Simulation summary

formula  space group  case  method  remark  quadrupolar coupling constant χ of oxygen-17 [MHz]  spin density integrated over the atom's Voronoi cell [electrons]
HfO2  Pca2_1  indium substituting for hafnium (InHf), charge +1, spin 1, about C1 symmetry, nucleus: O with 3 Hf at 2.04 to 2.25 Å, 2.42 Å from the atom with the most spin  r2SCAN on HSE06 geometries  a lower, rearranged state exists; the electron may be partly the host's own  -3.68  0.232